1. Ni3Ge (P63/mmc), neutral Ni-on-Ge antisite, 24-atom cell, Ni-rich: PBEsol ΔEf 0.29 eV
2. Sr3AlO4H (I4/mcm), neutral V(Al), supercell size: 36 atoms, reference: pure elements: PBEsol ΔEf 11.79 eV
3. Au4In3SnSb4 (Cm), neutral Sn(Sb) (site 2 of 4), supercell size: 36 atoms, reference: pure elements: BEEF-vdW (remark: doubtful: it includes the strain energy of another functional's geometry) ΔEf -0.37 eV
4. Hf2Zr2Al3 (Cmmm), neutral Al(Hf), supercell size: 28 atoms, reference: pure elements: HSE06 (remark: doubtful: it includes the strain energy of another functional's geometry) ΔEf 0.64 eV
5. PtNiAl2 (I-4m2), neutral V(Pt), supercell size: 36 atoms, reference: pure elements: PET-OMat-S (machine-learned potential) ΔEf 2.40 eV
6. Mo2V2S3Te5 (P3m1), neutral Mo vacancy (site 1 of 2), 36-atom cell, from the pure elements: r²SCAN+rVV10 (remark: doubtful: it includes the strain energy of another functional's geometry) ΔEf 3.72 eV
7. CaAg5 (F-43m), neutral V(Ag) (16-fold site), 24-atom supercell, Ca-rich conditions: r²SCAN (remark: doubtful: a label or description may not fit the structure that was computed) ΔEf 0.57 eV
8. Sr2OsH6 (Fm-3m), neutral V(Os), supercell size: 72 atoms, reference: pure elements: PET-OMat-S (machine-learned potential) ΔEf 3.56 eV
9. MgAuIn (P-62m), neutral V(In), supercell size: 27 atoms, reference: pure elements: r²SCAN ΔEf 0.92 eV
10. Rh3Zn (I4/mmm), neutral O(i), 32-atom supercell, Zn-rich conditions: r²SCAN ΔEf 1.35 eV
11. TaNiSi (Pnma), neutral Ni(Ta), supercell size: 24 atoms, reference: pure elements: PBEsol ΔEf 1.42 eV
12. TaNb14Ir (Cmmm), neutral V(Nb) (site 3 of 6), supercell size: 32 atoms, reference: pure elements: r²SCAN ΔEf 3.29 eV
13. Ge2Si2C (Cm), neutral Ge vacancy (next to 1 C), 50-atom cell, from the pure elements: r²SCAN ΔEf 2.38 eV
14. NaCdSbS3 (C2/c), neutral Cd vacancy (site 1 of 2), 24-atom cell, from the pure elements: optB88-vdW (remark: doubtful: it includes the strain energy of another functional's geometry) ΔEf 3.07 eV
15. Cd5S2Se3 (Cm), neutral V(Se) (site 2 of 3), supercell size: 30 atoms, reference: pure elements: AM05 (remark: doubtful: it includes the strain energy of another functional's geometry) ΔEf 2.79 eV
16. In8PAs6Sb (Fmm2), neutral P(As) (site 1 of 2), supercell size: 32 atoms, reference: pure elements: r²SCAN ΔEf 0.08 eV
17. Ca2CoCuN2 (Pmmm), neutral V(N) (next to 2 Co), supercell size: 24 atoms, reference: pure elements: HSE06 (remark: doubtful: it includes the strain energy of another functional's geometry) ΔEf 4.14 eV
18. NbMo5Pt2 (P-4m2), neutral V(Mo) (site 1 of 2), supercell size: 32 atoms, reference: pure elements: r²SCAN+SOC (remark: doubtful: it includes the strain energy of another functional's geometry) ΔEf 1.69 eV
19. B4PAsSb2 (I-42m), neutral V(Sb), supercell size: 32 atoms, reference: pure elements: PBEsol ΔEf 4.59 eV
20. SrFeO2Cl (C2/m), neutral V(O) (3-fold site), supercell size: 30 atoms, reference: pure elements: r²SCAN+rVV10 (remark: not the ground state; doubtful: it includes the strain energy of another functional's geometry) ΔEf 3.64 eV
21. Nb2WReSe8 (Pmm2), neutral V(Se) (site 3 of 4), supercell size: 24 atoms, reference: pure elements: LDA (remark: doubtful: it includes the strain energy of another functional's geometry) ΔEf 3.23 eV
22. La6SnO12 (R-3), neutral La(i), supercell size: 38 atoms, reference: pure elements: r²SCAN ΔEf -8.43 eV
23. SrAu3Ge (C2/m), neutral V(Sr), supercell size: 30 atoms, reference: pure elements: r²SCAN ΔEf 3.34 eV
24. Cs2NaNbOF5 (I4mm), neutral F vacancy (next to 1 Na and 1 Nb), 30-atom cell, from the pure elements: PET-MAD-S 1.6 (machine-learned potential) ΔEf 6.62 eV